gas-phase DI channel e⁻ + SnFCl → 2e⁻ + SnCl⁺ + F by PBE0-D3(BJ)//ωB97X-D3(BJ) (remark: not checked against measurements) => thermodynamic threshold energy at 0 K 12.15 eV
reactant complex of the gas-phase reaction CoCp(CO)2 + Si(OH)(NH2)3 → Co(OSi(NH2)3)(CO)2 + CpH, singlet; second reactant: a molecular model of a silanol on nitride; surface modeled: silicon nitride by PW6B95-D3(BJ)//ωB97X-D3(BJ) (remark: not checked against measurements) => relative enthalpy at 298 K (vs. separated reactants) -24.5 kJ/mol